crystal	case	method	remark	initial-state chemical shift of the O 1s binding energy from its mean in the defect-free film [eV]	initial-state O 1s core-level shift (CLS) from the same atom's binding energy in the pristine structure [eV]
amorphous InGaZnO4	O atom (bonded to 2 In, 1 Ga and 1 Zn; 2.73 Å from the defect) at an O vacancy (charge 0; the missing O was bonded to 1 In, 2 Ga and 1 Zn; nearest metals Ga at 1.5 Å, Ga at 1.7 Å, Zn at 2.2 Å, In at 2.4 Å and Ga at 3.5 Å)	r2SCAN meta-GGA	not checked against measurements; a learned potential made the glass; with the core hole its sign may differ	0.23	0.07